First-principles data

r2SCAN meta-GGA gives CaGeTe2 [R-3m] a volume of 29.9 Å³/atom.